SevenNet-l3i5 (machine-learned potential) gives HfZrTi₂O₈ (P422) an E_form of -3.2 eV/atom. PET-OMAD-S+D3(BJ) (machine-learned potential) gives Hf3ZrS5Se3 (P3m1) an E_form of -1.6 eV/atom. PET-MAD-S 1.6 (machine-learned potential) gives LiNaBi₂Se₄ (P2/m) an E_form of -0.8 eV/atom. rVV10 predicts that C16H14IN3S2 (P1) has an E_form of 0.0 eV/atom. rVV10 predicts that SbPbF₇ (P1̄) has an E_form of -2.4 eV/atom. LDA gives NpMn2Ge2 (I4/mmm) (remark: not the ground state) an E_form of 0.0 eV/atom. HSE gives HfTaW₂Si₄ (Pmmm) (remark: doubtful: it includes the strain energy of another functional's geometry) an E_form of -0.1 eV/atom. optPBE-vdW gives Hf2CrN (P63/mmc) (remark: not the ground state; doubtful: it includes the strain energy of another functional's geometry) an E_form of -0.7 eV/atom. mBEEF gives Sn₃SeTe₅ (P3m1) (remark: doubtful: it includes the strain energy of another functional's geometry) an E_form of -0.1 eV/atom. LDA gives Mg3Cd2HgSe6 (P3m1) an E_form of -0.8 eV/atom. HSE gives Sn₂TiSe₅Te (P3m1) (remark: doubtful: it includes the strain energy of another functional's geometry) an E_form of -0.6 eV/atom. r2SCAN+SOC gives La₄Y₂Ge₃Se₃ (C2/m) an E_form of -1.6 eV/atom. PET-MAD-S 1.6 (machine-learned potential) predicts that Ag₂ZnSiS₂Se₂ (C2) has an E_form of -0.5 eV/atom. r2SCAN+D3(BJ) gives In₃GaSe₃S (R3m) an E_form of -0.7 eV/atom. LDA predicts that Zr₂Cd₃Ga (Fmmm) (remark: doubtful: it includes the strain energy of another functional's geometry) has an E_form of -0.2 eV/atom. GGA-PBEsol predicts that AgSn₄ (Ccce) has an E_form of 0.0 eV/atom. LDA+SOC predicts that KHgH₃ (Pm3̄m) (remark: doubtful: it includes the strain energy of another functional's geometry) has an E_form of -0.1 eV/atom. r²SCAN gives YIn2AlSb4 (I4/mmm) an E_form of -0.3 eV/atom. PET-MAD-S 1.6 (machine-learned potential) gives Mg₂Sc₂Ti (I4/mmm) an E_form of 0.0 eV/atom. r2SCAN-L predicts that W2Mo2CrC5 (Amm2) (remark: doubtful: it includes the strain energy of another functional's geometry) has an E_form of -0.1 eV/atom. WC gives AlAs₂GaN₄ (I4̄) (remark: doubtful: it includes the strain energy of another functional's geometry) an E_form of 0.2 eV/atom. SevenNet-l3i5+D3(BJ) (machine-learned potential) gives C₂₀H₁₄N₂O₂ (P1̄) an E_form of -0.1 eV/atom. MS-PBEl predicts that TiV2Ga3 (Cmmm) has an E_form of -0.4 eV/atom. HSE gives NaLa2TlSe4 (P2/m) an E_form of -1.8 eV/atom. r²SCAN predicts that BaMg2P2 (I4/mmm) has an E_form of -1.1 eV/atom. r²SCAN gives TaMoSi (Pnma) an E_form of -0.5 eV/atom. GGA-PBEsol predicts that Ce₂MnIr₂ (C2/m) has an E_form of -0.4 eV/atom. PET-MAD-S 1.6 (machine-learned potential) gives Ga₄AlP₂As₃ (Imm2) an E_form of -0.5 eV/atom. LDA predicts that Sn₂ZrSe₄Te₂ (P3̄m1) (remark: doubtful: it includes the strain energy of another functional's geometry) has an E_form of -0.6 eV/atom. revTPSS predicts that ZnCdSn2O6 (R3) (remark: doubtful: it includes the strain energy of another functional's geometry) has an E_form of -1.6 eV/atom. optB88-vdW gives AuSi₂ (Pbca) (remark: doubtful: it includes the strain energy of another functional's geometry) an E_form of 0.2 eV/atom. GGA-PBEsol gives Ce₂Pt₄ZnAl₃ (P4̄m2) an E_form of -0.9 eV/atom.